Calculated properties

LuIr3B2 (P6/mmm) was studied in OFR2, where its volume equals 13.2 Å³/atom.

Within HSE06 hybrid DFT, Ag2PbSeTe2 (Cmc21) is found to have a volume of 32.9 Å³/atom.